Computed values

r²SCAN run on Li₂SO₄·H₂O (P2₁) finished: incompressibility = 31 GPa; vs observed: bulk modulus = 31.3 GPa (single crystal, 298 K, Reuss value from measured single-crystal elastic constants)
r²SCAN run on Eu₃Pd₃ZnAs₄ (Pmmm) finished: largest local moment = 6.77 μB, magnetization = 0.00 T, Fermi-level spin polarization magnitude = 0.00 %, FM stabilisation energy against the most favourable competing order = -5 meV per magnetic atom
r²SCAN run on NbNi (R-3m), (10-11) surface finished: surface formation energy = 2.61 J m⁻²
r²SCAN run on CsCu₂Sb₂ (C2/m), NSP calculation finished: G = 13.8 GPa, Young's modulus of elasticity = 36.1 GPa
r²SCAN run on Ti₂Mn₄Al₃ (I4/mmm) finished: enthalpy of formation = -0.26 eV atom⁻¹
r²SCAN run on Ti₄H₅ (P4̄2m) finished: first-step weight loss due to H₂ release = 0.51 %
r2SCAN+rVV10 run on MgCdSe₂ (Pmn2₁) finished: theoretical density = 4.50 g/cm3, energy relative to competing phases = 14 meV atom⁻¹, atomization energy per atom = 3.22 eV atom⁻¹
r2SCAN+rVV10 run on K₄OBr₂ (I4/mmm) finished: G = 10 GPa, Young's modulus of elasticity = 25 GPa
HSE06 run on Na2PdH4 (I4/mmm) finished: theoretical band gap = 3.47 eV
r2SCAN+rVV10 run on LiBiF4 (I41/a), (101) surface finished: ionization energy = 7.88 eV
r2SCAN+rVV10 run on BaSe₂S (P2₁) finished: enthalpy of formation = -1.29 eV atom⁻¹
r2SCAN+rVV10 run on La₃SbN₂ (Pmmn), (101) facet finished: surface formation energy = 0.97 J m⁻²
r²SCAN run on Fe₅AlSi₄ (P4/mmm) finished: enthalpy of formation = -0.28 eV atom⁻¹
r²SCAN run on Co2Ge (Pnma) (remark: the magnetic order is undecided) finished: largest local moment = 1.21 μB, magnetization = 0.58 T, Fermi-level spin polarization magnitude = 44 %, FM stabilisation energy against the most favourable competing order = 3 meV per magnetic atom
r²SCAN run on TiMoAs₂ (Pmc2₁) finished: enthalpy of formation = -0.66 eV atom⁻¹
r²SCAN run on ZrMnFe (Amm2) finished: incompressibility = 107 GPa